Computed values

## magnesium germanium nitride (MgGeN2) (R-3m, #166)
PBEsol results
bulk modulus K: 198 GPa